Q: What does DFT (r2SCAN) give for hexagonal Nb4SnGeB2 (space group P-6m2)?
A: The reflectivity at 450 nm is 50 %, the reflectivity at 550 nm is 46 %, the reflectivity at 633 nm is 44 % and the reflectivity at 650 nm is 45 %.

Q: What does DFT (r2SCAN) give for cubic ScHfFe4 (space group F-43m)?
A: The reflectivity at 450 nm is 56 %, the reflectivity at 550 nm is 59 %, the reflectivity at 633 nm is 62 % and the reflectivity at 650 nm is 61 %.

Q: What does DFT (r2SCAN) give for triclinic Au5Si (space group P1)?
A: The reflectivity at 450 nm is 56 %, the reflectivity at 550 nm is 64 %, the reflectivity at 633 nm is 65 % and the reflectivity at 650 nm is 65 %.

Task: estimate the DFT (r2SCAN) result for orthorhombic Y4AgSe3 (space group Cmmm).
Answer: reflectivity at 450 nm 31 %, reflectivity at 550 nm 45 %, reflectivity at 633 nm 46 % and reflectivity at 650 nm 45 %

Q: What does DFT (r2SCAN) give for rhombohedral Pd4InGa3 (space group R3)?
A: The reflectivity at 450 nm is 53 %, the reflectivity at 550 nm is 61 %, the reflectivity at 633 nm is 59 % and the reflectivity at 650 nm is 58 %.

Q: What does DFT (r2SCAN) give for Sr2Pt3GaAl4 (space group P-4m2)?
A: The reflectivity at 450 nm is 63 %, the reflectivity at 550 nm is 71 %, the reflectivity at 633 nm is 69 % and the reflectivity at 650 nm is 67 %.

Q: What does DFT (r2SCAN) give for trigonal HfZrBiP (space group P-3m1)?
A: The reflectivity at 450 nm is 44 %, the reflectivity at 550 nm is 47 %, the reflectivity at 633 nm is 47 % and the reflectivity at 650 nm is 48 %.

Q: What does DFT (r2SCAN) give for rhombohedral Sc4CuAu2Ga (space group R-3m)?
A: The reflectivity at 450 nm is 41 %, the reflectivity at 550 nm is 39 %, the reflectivity at 633 nm is 38 % and the reflectivity at 650 nm is 37 %.

Task: estimate the DFT (r2SCAN) result for tetragonal Sc3CuAu2 (space group P4/mmm).
Answer: reflectivity at 450 nm 28 %, reflectivity at 550 nm 32 %, reflectivity at 633 nm 49 % and reflectivity at 650 nm 52 %

Task: estimate the DFT (r2SCAN) result for TiAs2 (space group C2/m).
Answer: reflectivity at 450 nm 52 %, reflectivity at 550 nm 50 %, reflectivity at 633 nm 51 % and reflectivity at 650 nm 52 %

Task: estimate the DFT (r2SCAN) result for Hf4GaC2As (space group P-6m2).
Answer: reflectivity at 450 nm 40 %, reflectivity at 550 nm 43 %, reflectivity at 633 nm 50 % and reflectivity at 650 nm 52 %

Q: What does DFT (r2SCAN) give for monoclinic Ca2Rh2Bi (space group C2/c)?
A: The reflectivity at 450 nm is 49 %, the reflectivity at 550 nm is 51 %, the reflectivity at 633 nm is 51 % and the reflectivity at 650 nm is 51 %.